At the LAK level, an O vacancy in an a-HfO2 stack contacted on both sides by TiN(001) electrodes (N = 8.6×10¹³ cm⁻², a-HfO2 site coordinated to 3 Hf, 5.5 Å from the electrode's outermost plane at interface 2) (remark: one site in one model; includes another atom's leaving its site; includes a wider rearrangement of the stack; not checked against measurements) shows a formation energy with E_F at the electrode Fermi level, relative to O2 molecules of 6.54 eV, a scavenging energy for moving this site's O to an interstitial site inside the electrode (negative = favourable) of 8.44 eV, an oxygen scavenging energy of this site, with the O filling an existing N vacancy of the electrode (negative = favorable) of 2.02 eV and a reaction energy for moving this site's oxygen atom to the nearer interface (negative = exothermic) of 1.60 eV.